When a Ga atom (neighbours O at 1.87, 1.90, 2.00 and 2.12 Å; H at 1.57 Å; nearest metal Ga at 3.00 Å; 1.57 Å from the defect) at interstitial H (charge -1; as H on metal; nearest metals Ga at 1.6 Å, Ga at 2.3 Å, Ga at 2.4 Å, Ga at 2.8 Å and Ga at 3.0 Å) in amorphous ternary oxide containing indium and gallium in a mole ratio of 1 to 5 is calculated with LAK ΔSCF on r2SCAN geometries (remark: not checked against measurements; a learned potential made the glass; usually not the lowest form at this charge; without the cell's charged background, about 0.2 eV higher per unit of positive charge), the gallium 2p core-level binding energy minus its mean value in the film without defects is -0.42 eV.
We ran r2SCAN with HSE06 band edges on Pb on Al's site in ScAl7N8 (Cm) (an ordered alloy, on the 2a site with 4 N neighbours at a mean 1.91 Å) (remark: this method missed its lab check) and found that its max. stable charge state q is 1 e.
We ran ωB97X-D3(BJ) on gaseous BMe2(dmp) (name: (3-dimethylaminopropyl)dimethylborane) and found that its largest ∠C–B–N is 110 °.
When Al(CH₂CHCH₂)(C₂H₅)(a) → Al(C₂H₅)(a) + CH₂CHCH₂(a) at the Al-terminated Ni₂Al₃(101̄1) surface is calculated with RPBE//rev-vdW-DF2 (remark: the saddle has no imaginary mode on a rigid slab; the top lies below the separated reactants or products), the reaction barrier measured from the adsorbed reactant is -0.01 eV.
When phosphorus-site tellurium next to gallium-site cadmium in GaP (charge 0, atom: Cd with 3 P at 2.46 Å and 1 Te at 2.78 Å, part of the defect) is calculated with PBEsol ΔSCF on r2SCAN geometries (remark: such values missed their lab check, which had only other elements; one k-point can split like atoms by about 0.3 eV), the Cd 3d core-level binding energy shift relative to substitutional Cd on the Ga site in charge state -1 is 0.51 eV.
When the gas-phase silylation Sc(acac)3 + SiH4 → Sc(SiH3)(acac)2 + Hacac (Hacac: acetylacetone (enol), acac: acetylacetonate) is calculated with ωB97M-V//ωB97X-D3(BJ) (remark: not checked against measurements), the ΔH_rxn at 298 K is 247.4 kJ/mol, the free enthalpy of reaction ΔrG at 100 °C and 1 bar is 222.8 kJ/mol, the free enthalpy of reaction ΔrG at 200 °C and 1 bar is 216.3 kJ/mol, the free enthalpy of reaction ΔrG at 300 °C and 1 bar is 209.8 kJ/mol and the free enthalpy of reaction ΔrG at 400 °C and 1 bar is 203.3 kJ/mol.
We ran r2SCAN + T-matrix and Boltzmann transport on Co on C's site in 3C-SiC (F-43m) (charge +2, 1 unpaired electron, Co relaxed off the site, like an interstitial beside a vacancy, no free-carrier scattering, 1e20 defects/cm³) (remark: this method missed its lab check on dopants that give free carriers; the defect's scattering is probably a little low; leaves out scattering by the defect's spin or reorientation; may not be converged in the phonon mesh; rough, as a distortion around the defect is nearly unstable) and found that its κ_lat at 300 K with boundary scattering (L = 20 nm) is 26.1 W m⁻¹ K⁻¹, its κ_lat at 300 K with boundary scattering (L = 100 nm) is 48.5 W m⁻¹ K⁻¹ and its κ_lat at 300 K with boundary scattering (L = 1000 nm) is 67.8 W m⁻¹ K⁻¹.
When an O atom (neighbours Ga at 1.89 Å (which has 4 O), Ga at 1.95 Å (5 O), Zn at 2.08 Å (4 O), Ga at 2.09 Å (4 O); 3.67 Å from the defect) at an O vacancy holding two H (charge 0; as two H on metals; the missing O was bonded to 2 Ga and 2 Zn; nearest metals Zn at 1.7 Å, Ga at 2.0 Å, Ga at 2.2 Å, Zn at 2.4 Å and Zn at 3.5 Å) in amorphous ternary oxide containing gallium and zinc in a mole ratio of 2 to 1 is calculated with HSE06 on r2SCAN geometries (remark: such values missed their lab check; a learned potential made the glass), the C_Q (e²qQ/h) of ¹⁷O is 2.81 MHz and the quadrupolar asymmetry parameter ηQ is 0.70.
We ran optB88-vdW//rev-vdW-DF2 on CHOH(ads) on PF₃-precovered Rh(111) with a PF₃ areal density of 3.0 × 10^14 cm⁻² (1.01 nm² cell) (remark: the same calculation in rev-vdW-DF2 missed its lab check on clean surfaces; an adsorbed state may be short-lived) and found that its reaction energy to form it from the gases CH₄, H₂O and H₂ is 1.12 eV and its adsorption energy difference from the bare surface (positive if weaker) is -0.09 eV.
When aluminum-site iridium in AlN (net spin 2 μB at charge 0 and 3 μB at charge -1) is calculated with HSE06 (remark: from an extrapolated curve; such barriers missed their lab check, and real ones can be far lower), the classical barrier for hole capture at charge state -1 (configuration-coordinate diagram) is 1.73 eV.
We ran HSE06 on an O vacancy with added F near the Al₂O₃/GaN(0001) interface (2.7 Å into the amorphous Al2O3 from interface 1, the Ga face, (0001), of GaN against Al2O3) (remark: one site in one model; the carrier is trapped on other atoms nearby; not checked against measurements) and found that its binding energy Eb referenced to an isolated F atom, positive for a bound state, with the defect charge unchanged at +1 is 6.36 eV.
When the reaction HBr(g) → HBr(surface, split or whole) on initially bare rutile SnO₂(110) surface at HBr coverage of 3.1 nm⁻² (1.29 nm² cell) is calculated with r2SCAN+rVV10 (remark: not checked against measurements; sensitive to the slab's thickness), the mean differential reaction energy over the range from zero to this coverage is -2.47 eV and the mean differential reaction energy over the coverage step from 2.3 per nm² to this coverage is -2.09 eV.
We ran LDA on r2SCAN+rVV10 geometries on a shorted capacitor of polar (Pca21) HfO2 (001) between W(110) electrodes (8 cation planes thick, bcc W strained to fit the film, abrupt single-domain model, polarization counted from cubic fluorite, with 1/2 O removed and 1/2 N added for each outermost cation at its top interface, polarized away from the top interface) (remark: not checked against measurements) and found that its Φn(top interface) − Φn(stoichiometric top interface) is -0.07 eV.
When the reaction Si-CH3 + H2S → Si-SH + CH4 of one molecule with one Si-CH3 bond in organosilicate glass (SiCOH) with one methyl group to three Si (modelled as Si30C10O55H30) (at one 1.84 Å bond picked for a low transition state, with the attacked Si bonded to 3 O and 1 C, and the leaving C to 3 H and 1 Si at angles of 109°, 111° and 112° to the bond, at the transition state) is calculated with r2SCAN+rVV10 (remark: the glass is a bond-switching model), the imaginary vibrational frequency with the remaining glass atoms frozen is 769 cm^-1, the Si–C distance for the scissile bond (attacked to departing atom) is 2.13 Å, the Si–S_mol distance at the attacked Si is 2.46 Å, the S(molecule)–H(transferred) distance is 1.80 Å and the distance d(C–H) between the leaving and transferred atoms is 1.30 Å.
When aluminum-site magnesium next to aluminum-site carbon in sapphire (Al₂O₃) (in its lowest form at each charge) is calculated with HSE06 (remark: the supercell may bias an open shell's anisotropy; not checked against measurements), the algebraically smallest eigenvalue of Pij, the elastic dipole tensor, in the +1 charge state with EF at the valence-band edge (positive if the crystal expands) is 2.0 eV, the median eigenvalue of Pij for q = +1 and EF = Ev (positive = lattice expansion) is 5.9 eV and the P1 in the +1 charge state for EF = Ev (elastic dipole principal values ordered P1 ≥ P2 ≥ P3, positive for dilatation of the crystal) is 23.8 eV.
We ran HSE06 on the antimony–vacancy pair (E center) in Ge (in its lowest form at each charge) and found that its Ω_rel at q = 0 is -9.4 Å3, its biaxial strain coefficient of the defect formation energy ((001) plane, tensile positive), lowest value over all orientations, charge state 0 is 13 meV/%, its (dE_f/dε_∥)_max over orientations, (001) biaxial strain, tension positive, q = 0 is 140 meV/%, its dE_f/dε for uniaxial stress ∥ [110] (ε > 0 in tension, q = 0, min. over orientations) is -11 meV/% and its highest slope of formation energy vs. tensile strain among defect orientations, uniaxial stress along [110], charge 0 is 136 meV/%.
We ran r2SCAN+rVV10 with HSE06 band edges on interstitial Ti in MgZnSe2 (P-4m2) (an ordered alloy) (remark: a lower state may be missing; a further charge may be stable) and found that its lowest charge state that is stable is 0.00 e.
We ran HSE06 on an In vacancy in the interfacial region of pseudomorphic In₀.₅Ga₀.₅As on InP(001) (6.7 Å into the InP from interface 1, at a site bonded to 4 P) (remark: one site in one model) and found that its total spin magnetization in charge state -2 is 1 Bohr magnetons, its shortest distance between P atoms on opposite sides of the vacancy, charge state -2 is 3.67 Å and its highest Hirshfeld atomic spin density, on P, q = -2 is 0.65 Bohr magnetons.
When SiCl₄ on CoSi(100) with mixed Co/Si termination and an iPr-dad precoverage of 0.6 per nm² (1.56 nm² cell, iPr-dad: 1,4-diisopropyl-1,4-diazabutadiene) is calculated with r2SCAN+rVV10//rev-vdW-DF2 (remark: the same calculation in rev-vdW-DF2 missed its lab check on clean surfaces; the slab's lower magnetic state isn't used), the adsorption energy, with more negative values meaning stronger binding is -0.79 eV.
When the reaction Mg(dmae)2* → Mg vacancy + Mg(dmae)2(g) (dmae = 2-dimethylaminoethoxide) at a top Mg atom (originally bonded to 5 F) on MgF₂(110) (1.58 nm² cell) is calculated with r2SCAN+rVV10 (remark: not checked against measurements; a state may be metastable), the desorption energy of the etching product is 6.42 eV.
When an O atom (neighbours Ga at 1.88 Å (which has 3 O), In at 2.20 Å (6 O), In at 2.20 Å (5 O), In at 2.26 Å (6 O); 3.41 Å from the defect) at an O vacancy holding one H (charge -1; as H on metal; the missing O was bonded to 3 In and 1 Ga; nearest metals Ga at 1.7 Å, In at 1.9 Å, In at 2.4 Å, In at 2.5 Å and In at 3.6 Å) in amorphous ternary oxide containing indium and gallium in a mole ratio of 3 to 1 is calculated with r2SCAN ΔSCF (remark: not checked against measurements; a learned potential made the glass; it may ionize in a larger cell; metals trap two of the electrons, and in HSE06 such forms are almost never as stable as charge +1; without the cell's charged background, about 0.2 eV higher per unit of positive charge), the oxygen 1s core-level binding energy minus its mean value in the film without defects is 0.04 eV.
We ran rev-vdW-DF2 on an ordered monolayer of the thiol C6H5F9S (R-SH → RS* + H*, R = 1H,1H,2H,2H-perfluorohexyl, H* on a surface anion) on unpassivated (110) face of rutile-structured TiO₂ (3.49 molecules per nm², 2 per cell) (remark: this kind of calculation missed its lab check; sensitive to the slab's thickness; such tilts were far too large; protons moved, so the layer isn't quite the equation's product) and found that its mean tilt angle θ of the tails relative to the surface normal is 17.5 °.
When the ligand transfer O* + TaF5 → O-TaF4* + F*, which hands F to a top Zn atom (originally bonded to 3 O) on pristine wurtzite ZnO(101̄0) (1.34 nm² cell) is calculated with ωB97M-V//r2SCAN+rVV10 (remark: not checked against measurements; a higher saddle may lie on the way; the saddle may be that of another motion), the reaction barrier with respect to the adsorbed reactant is 1.02 eV, the ETS − E_separated reactants is -2.23 eV and the transition-state energy relative to the final state, ETS − EFS is -0.01 eV.
We ran PBEsol + Kubo-Greenwood on antisite disorder in FeSi2 (P4/mmm) (long-range order parameter 0.74, where 1 is ordered and 0 random, begun with parallel moments, atoms at rest, averaged over directions) (remark: not checked against measurements; the true value may be far higher, owing to localization; the host has few or slow carriers, so it may be off severalfold; not fully relaxed) and found that its single-spin-channel residual resistivity ρ0 (spin parallel to the initial magnetisation) is 620 micro-ohm cm and its single-spin-channel residual resistivity ρ0 (spin antiparallel to the initial magnetisation) is 760 micro-ohm cm.
When an interstitial chlorine atom next to substitutional selenium in Si (net spin 0 μB at charge +1 and 1 μB at charge 0) is calculated with HSE06 (remark: it has rearranged away from the named sites; depends on the cell's size; such values missed their lab check), the relaxation energy in charge state +1, from the equilibrium geometry of charge state 0 is 0.02 eV, the Huang–Rhys factor in charge state +1, starting from the geometry of charge state 0 is 0.56, the ħΩ (charge +1, +1/0 configuration coordinate) is 29 meV, the relaxation energy in charge state 0, from the equilibrium geometry of charge state +1 is 0.01 eV, the Huang–Rhys factor in charge state 0, starting from the geometry of charge state +1 is 0.52 and the ħΩ (charge 0, +1/0 configuration coordinate) is 28 meV.
We ran TASK on r2SCAN geometries on Sb-substituted diamond (Fd-3m, Sb/(Sb+C) = 3.12%, Sb content 5.5×10²¹ cm⁻³) (periodic array of neutral dopants, at the undoped r2SCAN lattice, no spin-orbit coupling) (remark: not checked against measurements) and found that its VBM shift upon doping, with host-core alignment is 0.270 eV, its Bloch character retained by the valence band edge is 82 %, its Sb-projected weight of the valence-band edge is 12 %, its shift of the conduction band minimum on doping, referenced to the host atomic cores is -0.268 eV, its CBM spectral weight is 90 % and its Sb character at the bottom of the conduction band is 17 %.
When an added Ag atom in a-Ga₂O₃ (charge +1, mean over cells) is calculated with r2SCAN+rVV10 on r2SCAN geometries (remark: not checked against measurements; a learned potential made the glass; a lower path may be missing), the Em for migration 10 Å away from the lowest-energy site is 2.69 eV.
We ran RPBE on rescaled rev-vdW-DF2 geometries on substitutional Zr on a top-layer site of the ferromagnetic Ni(100) surface (remark: the same calculation in rev-vdW-DF2 missed its lab check on pure metals) and found that its substitution energy of Zr for Ni relative to solid Zr and ferromagnetic bulk Ni is -1.65 eV and its solute segregation energy (zero at the corresponding site 5.2 Å deep, negative where this site is more stable) is -0.77 eV.
When the acid dissociation [Mg(C₆H₆O₇)(H₂O)₃] ⇌ [Mg(C₆H₅O₇)(H₂O)₃]⁻ + H⁺ in water (ligand, in any protonation state: citrate) is calculated with ωB97M-V/SMD//B3LYP-D4 with 12 explicit outer waters (remark: this method missed its lab check; the method's mean absolute error on like measurements is 1.6 log units), the dissociation constant (pKa, 25 °C) is 1.2 and the ΔG°_rxn(25 °C) is 6.6 kJ/mol.
When substitutional oxygen in C (Fd3̄m) (net spin 0 μB at charge +2 and 1 μB at charge +1) is calculated with DD-r2SCAN (remark: the carrier changes its orbital on the way; such barriers missed their lab check, and real ones can be far lower), the classical barrier for hole capture at charge state +1 (configuration-coordinate diagram) is 0.00 eV.
We ran r2SCAN with a full core hole on an O atom (neighbours Zn at 1.96 Å (which has 4 O), Zn at 2.02 Å (4 O), Zn at 2.09 Å (4 O), In at 2.20 Å (6 O)) in amorphous InGaZnO₄ cooled from the melt at 3 K/ps (defect-free, quenched sample 7, 1 eV broadening, energy scale calibrated to ZnO's measured peak) (remark: not checked against measurements; a learned potential made the glass) and found that its absolute height of the 1st of 3 peaks in the oxygen K-edge absorption spectrum is 1.44 Mb, its O K-edge XAS intensity at the top of peak 2 of 3 (as a cross section) is 0.81 Mb and its σ_peak (O K-edge XAS, peak 3 of 3) is 0.36 Mb.
We ran PBEsol on HSE06 geometries on an oxygen monovacancy next to zirconium-site lanthanum in monoclinic ZrO₂ (charge -2, spin 1/2, on the O site with 3 Zr at a mean 2.09 Å, about C1 symmetry, nucleus: Zr with 6 O at 2.05 to 2.35 Å, 3.31 Å from the atom with the most spin) (remark: not checked against measurements; the sign means little, as η is near 1) and found that its CQ(⁹¹Zr) is 31.2 MHz.